When a CuAu (101) coating on WSi2 (001) (molybdenum disilicide structure) is calculated with r²SCAN+rVV10, the interfacial work of separation is 2.65 J/m2, the min(W_sep, 2γ_metal) is 2.65 J/m2, the contact angle θ is 28 ° and the interface distance d_int is 1.95 angstrom.
We ran r²SCAN+rVV10 on the Mo (110)/monolayer GaTe junction and found that its ideal work of separation (unrelaxed) is 1.359 J/m2, its vertical distance between the monolayer and the surface is 2.55 angstrom, its WF of the contact is 4.621 eV and its vacuum level change (sheet-covered minus bare surface) is -0.412 eV.
We ran r²SCAN on a film of Co2Si on c-BN (110) and found that its areal energy density of the interface is 3.77 J/m2.
We ran r²SCAN+rVV10 with HSE06 band edges on the LaSeF (0001) [P6_3/mmc]/YOF (0001) [R-3m] heterojunction and found that its valence band discontinuity ΔEv (positive if higher in LaSeF) is 2.04 eV and its conduction band discontinuity ΔEc (positive if higher in LaSeF) is -2.17 eV.